orthorhombic Zn2GaTaN4 [Pmn2_1] by r²SCAN => one-dimensional rms displacement of Zn atoms at 0 K 0.041 Å, one-dimensional rms displacement of Ga atoms at 0 K 0.036 Å, one-dimensional rms displacement of Ta atoms at 0 K 0.027 Å, one-dimensional rms displacement of N atoms at 0 K 0.051 Å
AgBiIn4S8 [R3m] by r²SCAN => formation enthalpy -0.64 eV per atom
NiGeTeO6 [P-31c] by r2SCAN+U and HSE06 => frequency of the strongest IR mode 549 cm^-1, IR intensity of the most intense mode 2173 km/mol, total infrared absorption intensity 5668 km/mol, frequency of the highest polar LO mode 757 cm^-1
Sr4SbNTe [Cmcm] by r2SCAN+rVV10 => one-dimensional rms displacement of Sr atoms at 298 K 0.110 Å, one-dimensional rms displacement of Sb atoms at 298 K 0.100 Å, one-dimensional rms displacement of N atoms at 298 K 0.100 Å, one-dimensional rms displacement of Te atoms at 298 K 0.105 Å
PrP5 [P21/m] by r²SCAN => average phonon frequency of the Pr atoms 110 cm^-1, average phonon frequency of the P atoms 295 cm^-1
monoclinic ZrTeSe4 [P2/m], 300 K by r2SCAN+rVV10 => lattice thermal conductivity 3.4 W/m·K, lattice thermal conductivity κl in the absence of isotopic disorder 3.4 W/m·K, polycrystalline lattice thermal conductivity (100 nm grain size) 2.1 W/m·K, lattice component of thermal diffusivity 2.3 mm²/s, constant-volume heat capacity 1.48 MJ/(m³ K), heat-capacity-weighted anharmonic linewidth-to-frequency ratio in percent 4.4
triclinic AgScCr2O8·2H2O [P-1], p-type transport by HSE06 + spin-orbit coupling (remark: The holes are so heavy that they may hop rather than move in bands, which the calculation assumes) => 900 K Seebeck coefficient when doped to 1e+18 carriers per cubic centimeter 778 μV/K, 900 K Seebeck coefficient when doped to 1e+19 carriers per cubic centimeter 580 μV/K, 900 K Seebeck coefficient when doped to 1e+20 carriers per cubic centimeter 381 μV/K, 900 K Seebeck coefficient when doped to 1e+21 carriers per cubic centimeter 176 μV/K
triclinic GaSe2 [P-1], conduction-band electrons by r2SCAN + spin-orbit coupling (remark: The undoped crystal's own electrons and holes change the coefficient by 10 μV/K or more up to 10¹⁸ per cm³ at 900 K, and the second set's often at heavier doping and lower temperature too. Those values hang on the gap, and on giving electrons and holes the same relaxation time. r2SCAN usually makes a gap too narrow. HSE06 gives these bands a gap of 1.34 eV) => 600 K Seebeck coefficient when doped to 1e+18 carriers per cubic centimeter -484 μV/K, 600 K Seebeck coefficient when doped to 1e+19 carriers per cubic centimeter -294 μV/K, 600 K Seebeck coefficient when doped to 1e+20 carriers per cubic centimeter -140 μV/K, 600 K Seebeck coefficient when doped to 1e+21 carriers per cubic centimeter -58 μV/K
hexagonal lanthanum oxide [P-3m1], 300 K by r²SCAN => lattice thermal conductivity 4.1 W/m·K, lattice thermal conductivity κl in the absence of isotopic disorder 4.1 W/m·K, polycrystalline lattice thermal conductivity (100 nm grain size) 3.2 W/m·K, lattice component of thermal diffusivity 1.9 mm²/s, constant-volume heat capacity 2.18 MJ/(m³ K), heat-capacity-weighted anharmonic linewidth-to-frequency ratio in percent 3.8
orthorhombic La3YV4O16 [C222] by r²SCAN (remark: signs depend on the cell's orientation) => e14 coefficient -0.06 C/m², e25 coefficient 0.04 C/m², e36 coefficient 0.04 C/m²
triclinic SrSi7P10 [P1], 300 K by r²SCAN => frequency at which the normalised accumulated lattice thermal conductivity reaches 50% 86 cm^-1, frequency at which the normalised accumulated lattice thermal conductivity reaches 90% 242 cm^-1
NbP [I41md] by r²SCAN => mean Nb on-site force constant 272 N/m, mean P on-site force constant 211 N/m